Computed values

polar Pca2_1 Hf0.5Zr0.5O2(001) slab between the Ti faces of two TiN(111) electrodes shorted together, 8 cation planes thick, ordered alloy, rock-salt TiN strained to fit the film, abrupt single-domain model, polarization counted from cubic fluorite, polarized from bottom to top, with one O vacancy between cation planes 3 and 4 from the bottom, on a site that is fourfold in the bulk, one per 79 Å², neutral cell by r²SCAN+rVV10 (remark: not checked against measurements; the film became distorted at an interface) → vacancy formation energy (relative to O2 at 0 K, uncorrected) 6.56 eV, number of electrons that the defect gives the bottom electrode's own atoms (Bader) -0.01, number of electrons that the defect gives the top electrode's own atoms (Bader) -0.01
surface dissociation step CH2CC* + * → CHCC* + H* on Ni/Si-terminated NiSi(111) by rev-vdW-DF2 (remark: not checked against measurements) → reaction energy (each species adsorbed separately) -0.31 eV
gas-phase dissociative ionization e⁻ + Ni(CO)(CNMe) → Ni(CO)⁺ + CNMe + 2 e⁻, CNMe: methyl isocyanide by B2GP-PLYP-D3(BJ)//ωB97X-D3(BJ) (remark: not checked against measurements) → thermochemical threshold energy at 0 K 10.94 eV
amorphous Si36O75H6 cell representing SiO2 with one OH per six silicon atoms, reaction Si-OH + H2 → Si-H + H2O of one molecule with one Si-OH bond, at a 1.61 Å scissile bond chosen as representative, where the attacked silicon has 4 O ligands and the leaving oxygen binds 1 H and 1 Si at 127° to the bond by PBE0-D3(BJ) on r²SCAN+rVV10 geometries (remark: barely checked against measurements; the glass is a bond-switching model; probably about 0.2 eV too low, to judge by coupled cluster on molecules) → transition-state energy (relative to the free gas and the empty glass) 2.34 eV, activation barrier (from the molecule's lowest state beside the bond) 2.48 eV
a-InGaZnO4 at a low density of 4.75 g/cm³, In atom (bonded to 5 O at 2.08 to 2.44 Å), quenched structure 5, no defects by r²SCAN (remark: such values missed their lab check, which had only other elements; a learned potential made the glass) → quadrupole coupling C_Q of ¹¹⁵In -331 MHz, field-gradient asymmetry η 0.56
Mn solute at the Σ5(310)[001] STGB in fcc Ir, 0.94 nm² per solute atom by r²SCAN (remark: this method missed its lab check) → segregation energy from a substitutional site in bulk Ir (negative if bound) (most stable site) -0.23 eV
Si(001)-2×1 with adsorbed H on all spectator sites, band of the Ge-Si stretch of SiH3 bonded to Ge (2 modes per cell) at the reacting site after the step Si2H6(g) → SiH3* + SiH3* (at the two atoms of one dimer (bare Ge and bare Ge)), lateral cell size 2.4 nm² by PBEsol (remark: not checked against measurements; the product may have lower forms) → infrared intensity (per cell, field normal to the surface) 0.0 km/mol
surface dissociation step CH3NH* + * → CH3N* + H* on Co/Si-terminated CoSi(100) by optB88-vdW//rev-vdW-DF2 (remark: the same calculation in rev-vdW-DF2 missed its lab check) → activation barrier from the adsorbed reactant 1.45 eV
single N-for-O substitution in an amorphous oxide with cation composition In:Ga:Zn = 1:1:2, host O site with Ga/Zn/Zn/In neighbours originally at 1.92/1.94/2.03/2.20 Å by DD-PBE0 (remark: a learned potential made the glass; not checked against measurements, and a related check on crystals missed; a single hole may be bound too weakly; one site in one model) → transition level below conduction band (+1/0) 1.38 eV, transition level below conduction band (0/-1) 1.50 eV, transition level above valence band (+1/0) 2.07 eV, transition level above valence band (0/-1) 1.95 eV
the Al-rich antiphase boundary on (1 0 0) with displacement vector 1/2[1 -1 1] in CsCl-type ScAl by r²SCAN (remark: not checked against measurements) → antiphase boundary energy (at the chemical potential of elemental Al) 0.576 J/m²
bare Ru(0001), surface Ru atom (bonded to 9 Ru, and to O and C of the adsorbate; level with the adsorbate-free surface's top heavy atom) beside reacted CoCp(CO)2 (split into C6H5CoO (on Ru) and CO (on Ru)), coverage 0.99 per nm² by r²SCAN ΔSCF on r²SCAN+rVV10 geometries (remark: its lab check passed, but had no case like this; other products may be lower) → core-level Ru 3d5/2 binding energy (from the Fermi level, calibrated to one measured line) 279.89 eV, core-level Ru 3d5/2 binding-energy shift (relative to the substrate's own line) -0.11 eV, initial-state part of the Ru 3d5/2 shift (relative to the substrate's own line) -0.07 eV, final-state (screening) part of the Ru 3d5/2 shift (relative to the substrate's own line) -0.04 eV
a shorted capacitor of tetragonal (P4mm) PbTiO3 (001) between Ni-ended NiAl(001) electrodes, 17 cation planes thick, ending in PbO, CsCl-type NiAl strained to fit the film, abrupt single-domain model, planes counted from the interface that the polarization points away from by r²SCAN+rVV10 (remark: not checked against measurements) → density of states at the Fermi level in cation plane 1 0.073 per eV per cation, density of states at the Fermi level in cation plane 2 0.022 per eV per cation, density of states at the Fermi level in cation plane 3 0.0013 per eV per cation, density of states at the Fermi level in cation plane 4 0.00056 per eV per cation, density of states at the Fermi level in cation plane 5 4.1e-05 per eV per cation, density of states at the Fermi level in cation plane 6 3e-05 per eV per cation
HCl adsorbed on fluorinated hexagonal La2O3(0001), with 15.0 F per nm², associative (non-dissociative) adsorption at 0.83 nm⁻² by r²SCAN+rVV10 (remark: one of several forms of this termination; the surface is metastable, as it has a lower form; at best metastable, as a reacted form is lower in r2SCAN+rVV10) → shortest bond from adsorbate Cl to surface La 3.17 Å, shortest hydrogen bond (Cl-H···F, from the adsorbate's H to the acceptor) 1.82 Å, largest change in Cl-H bond length on adsorption 0.025 Å
gas-phase dissociation GaH2(NHtBu)⁺ → GaH2⁺ + NHtBu by ωB97M-V//ωB97X-D3(BJ) (remark: not checked against measurements) → dissociation energy at 0 K 2.54 eV
Zr2SbP [P6_3/mmc, hexagonal], after r2SCAN structural relaxation by HSE06 + Boltzmann transport with a constant mean free path (remark: the same calculation in r2SCAN missed its lab check) → ordinary weak-field Hall coefficient at 295 K (negative if electron-like) (field along a) -17.5 ×10⁻¹⁰ m³/C, ordinary weak-field Hall coefficient at 295 K (negative if electron-like) (field along c) -6.96 ×10⁻¹⁰ m³/C, ordinary weak-field Hall coefficient at 295 K (negative if electron-like) (averaged over directions) -14.0 ×10⁻¹⁰ m³/C
a-HfO2 (6.7 OH/nm²), reaction O-H* + Hf(OtBu)4 → O-Hf(OtBu)3* + tBuOH (Hf(OtBu)4 = tetrakis(tert-butoxo)hafnium) at a full inhibitor layer of butylphosphonic acid (bound by BuPO3H2 + OH* → PC4H10O3* + H2O; 3.3 per nm²), less one molecule per cell,, lateral cell area: 1.19 nm² by r²SCAN+rVV10 (remark: not checked against measurements; a surface atom is drawn up, over an unknown barrier; an unconfirmed saddle; one patch of a glass that a learned potential made) → transition-state energy (relative to the separated reactants) -0.27 eV, shift of the transition-state energy by the inhibitor (inhibited less uninhibited surface, each at its best site) 1.80 eV
ZrO2 in the tetragonal P42/nmc phase with 12.5% silicon substitution on the cation sublattice, stress-free, Zr28Si4O64 SQS supercell, one configuration by r²SCAN+rVV10 (remark: not checked against measurements; the tetragonal cell is distorted, and is tetragonal only on average) → mean optical permittivity 4.83
dissociative electron ionisation of an isolated TiOBr molecule into TiBr⁺, atomic oxygen and 2 outgoing electrons by PBE0-D3(BJ)//ωB97X-D3(BJ) (remark: not checked against measurements) → thermochemical threshold energy at 0 K 13.80 eV
gaseous Nb(NtBu)(OH)2, name: (tert-butylimido)dihydroxoniobium by binary-encounter-Bethe (BEB) theory on Hartree-Fock orbitals with an ωB97M-V threshold (remark: not checked against measurements; Hartree-Fock's electronic state may differ from DFT's) → total electron-impact ionization cross section at 8 eV 0.113 Å², total electron-impact ionization cross section at 10 eV 0.420 Å², total electron-impact ionization cross section at 12 eV 1.04 Å², total electron-impact ionization cross section at 15 eV 2.64 Å², total electron-impact ionization cross section at 20 eV 6.90 Å², total electron-impact ionization cross section at 30 eV 13.3 Å²
gas-phase DEA channel IrH(PF3)4 + e⁻ → IrH(PF3)3 + PF3⁻ by ωB97M-V//ωB97X-D3(BJ) (remark: not checked against measurements) → thermochemical threshold energy at 0 K 2.22 eV
niobium (Nb) [Im-3m, cubic], 1/2[11-1](112) slip by LDA on r²SCAN geometries (remark: not checked against measurements) → unstable stacking fault energy (relaxed only along the normal) 851 mJ/m²
reaction Al(CH3CH(CH2)CH3)* → Al* + CH3CH(CH2)CH3* on Al-terminated γ-TiAl(110) by r²SCAN+rVV10//rev-vdW-DF2 (remark: the same calculation in rev-vdW-DF2 missed its lab check; the slab's lower magnetic state isn't used) → activation barrier from the adsorbed reactant 1.40 eV
the reaction CH3CHNCH3* → CH3CNCH3* + H* on Al-terminated RuAl(100) by RPBE//rev-vdW-DF2 (remark: not checked against measurements) → reaction energy (each species adsorbed separately) -0.21 eV
amorphous In-Ga-O with In:Ga = 1:1, O atom (bonded to 1 In and 2 Ga at 1.86 to 2.18 Å), quenched structure 3, no defects by HSE06 on r²SCAN geometries (remark: such values missed their lab check; a learned potential made the glass) → quadrupole coupling C_Q of ¹⁷O 5.89 MHz
wurtzite-structure AlN with 16.7% of its cation sites occupied by In, uniform switching path through layered-hexagonal, (0001) film, ε_biax = +2%, one quasirandom Al40In8N48 cell by PBEsol (remark: not checked against measurements) → switching barrier 336.0 meV per formula unit, energy of the reversed state relative to the start, with the dopants left in place 0.1 meV per formula unit, spontaneous polarization (half the charge switched along c) 120.6 μC/cm²
4H-silicon carbide, palladium atom occupying a silicon lattice site, lowest-energy configuration for each charge state by DD-r²SCAN (remark: not checked against measurements) → lowest principal value of the elastic dipole (positive if it expands the crystal) (charge +1, Fermi level at the valence band top) 6.4 eV, middle principal value of the elastic dipole (positive if it expands the crystal) (charge +1, Fermi level at the valence band top) 6.4 eV, highest principal value of the elastic dipole (positive if it expands the crystal) (charge +1, Fermi level at the valence band top) 11.4 eV
gaseous RhCl(CO)3, name: tricarbonylchlororhodium by ωB97M-V//ωB97X-D3(BJ) → Rh 4d share of the orbital emptied by vertical ionization 82 %, Rh 5s share of the orbital emptied by vertical ionization 12 %, root-mean-square radius of the orbital emptied by vertical ionization 1.2 Å
electron-impact cracking of RuI(CO) gas to RuI⁺ + CO + 2e⁻ by PBE0-D3(BJ)//ωB97X-D3(BJ) (remark: not checked against measurements; a ground state's spin is unsure) → thermochemical threshold energy at 0 K 9.79 eV
gaseous Ge(CH2Ph)Cl3, name: (benzyl)trichlorogermane by binary-encounter-Bethe (BEB) theory on Hartree-Fock orbitals with an ωB97M-V threshold (remark: not checked against measurements) → peak total electron-impact ionization cross section 26.0 Å², electron energy at the peak of the ionization cross section 73 eV
an adlayer of SiCl on Si-terminated tetragonal MoSi2(112), 1.24 nm² cell by optB88-vdW//rev-vdW-DF2 (remark: not checked against measurements; the surface itself rearranges) → mean formation energy per adsorbate (3.2 per nm², against SiH4(g), HCl(g) and H2(g)) -1.28 eV, mean formation energy per adsorbate (8.1 per nm², against SiH4(g), HCl(g) and H2(g)) -1.13 eV
monoclinic gallium(III) oxide, arsenic atom occupying an oxygen lattice site, O sublattice position coordinated by 4 Ga atoms, mean separation 2.01 Å, total spin magnetization 0 μB (charge state +5), 1 μB (charge state +4) by r²SCAN (remark: it has rearranged away from the named sites; the same atoms are lower as another defect; one charge is never the lowest (negative U); an unsure charge correction; from an extrapolated curve; such barriers missed their lab check, and real ones can be far lower) → classical capture barrier from the configuration-coordinate curves (electron capture at charge +5) 0.00 eV, Marcus capture barrier (electron capture at charge +5) 0.00 eV
silanol-terminated SiO2 (α-cristobalite, (101) face) with 4.9 single ≡Si–OH sites per nm², C atom (in a molecule with no bond to the surface; bonded to O and 2 C; one of 2 alike) of intact adsorbed 2,2,6,6-tetramethyl-3,5-heptanedione (enol), surface concentration Γ = 0.61 nm⁻² by PBEsol ΔSCF on r²SCAN+rVV10 geometries (remark: its lab check passed, but had no case like this) → core-level C 1s binding energy (from the vacuum level of the adsorbate-free surface, calibrated to one measured line) 292.68 eV